Computed values

BEEF-vdW run on VIn2Ga2 in Fmmm (remark: doubtful: it includes the strain energy of another functional's geometry) finished: VGa4–VIn4 mixing energy (Im-3m endmembers as reference) = 14.56 meV atom⁻¹
DFT (PBEsol) run on Cr3C2 in Cmcm finished: density of states N(E) averaged over approximately EF ± 0.4 eV = 0.765 states/eV per atom
HISS run on CoAgCl3 in Cmc2_1, 2D sheet, thickness of 2 layers (remark: not the ground state) finished: ionisation energy = 8.14 eV
HSE06 hybrid DFT run on CuInBrI3 in P1, Cd substituting for In, 1 in 5 (remark: doubtful: it includes the strain energy of another functional's geometry) finished: substitution energy = 1.27 eV
PBEsol+DMFT run on CoPtNi2Al2 in P4mm, Zn substituting for Co, 1 in 4 finished: maximum long-time d-shell magnetic moment in the paramagnetic phase = 0.746 μB, max. d-shell μ_inst = 1.553 μB
DFT-LDA run on Sc2PdAg in P4/mmm, (110) surface, 14.1 Å film (remark: doubtful: it includes the strain energy of another functional's geometry) finished: specific surface energy = 1.33 J m-2
PET-OMAD-S (machine-learned potential) run on Nb5MoSn2 in P-4m2 finished: V/N = 17.8 A^3/atom
HSE06 hybrid DFT run on ScNiAl in P-62m, (10-10) surface, 11.8 Å film (remark: doubtful) finished: density of states N(E) averaged over approximately EF ± 0.2 eV = 0.581 states/eV per atom
r2SCAN+rVV10 run on Co5Se8 in I-4m2, Se_Co⁰ (4-fold site), supercell of 26 atoms, under selenium-rich conditions finished: defect formation enthalpy ΔHf = 1.28 eV
r2SCAN+rVV10 run on Ni4MnY2P3 in P-4m2, Re_Mn, 1/4 substitution finished: substitution energy = 1.49 eV
HSE06+D3(BJ) run on 6R-TaSe2, N_Se (site 3 of 4), 1/16 substitution finished: density of states N(E) averaged over approximately EF ± 0.4 eV = 0.454 states/eV per atom
DFT (PBEsol) run on Cr3Nb2Si in P6_3/mmc, Ta_Nb, doped with 25% tantalum finished: density of states N(E) averaged over approximately EF ± 0.4 eV = 0.590 states/eV per atom